* Ca2VO4 in P21/c: r²SCAN+U density 3.50 g/cm³, energy above competing phases 48 meV/atom
* (1 0 0) MoNaRb₂Cl₆ surface in Fm3̄m: r²SCAN+U+rVV10 surface energy 0.35 J/m²